We ran DFT-PBEsol on a two-dimensional (2D) nanosheet of SnZnSSe (using the SnCdSSe cell parameters) (remark: doubtful) and found that its electron affinity is 4.38 eV.

We ran rSCAN on a two-dimensional (2D) nanosheet of Pt3SeS5 (remark: doubtful) and found that its electron affinity is 4.75 eV.